First-principles data

## W [Pm-3n], P migration by the interstitial mechanism, under 1 bar of P2, as if the solution stayed dilute and no compound formed
r2SCAN+rVV10 + harmonic transition-state theory on rescaled r2SCAN geometries and vibrations results
remark: not checked against measurements
log10 of the permeability in atoms/(m s) (100 °C): -27.9
log10 of the permeability in atoms/(m s) (400 °C): -7.6
log10 of the permeability in atoms/(m s) (800 °C): 1.8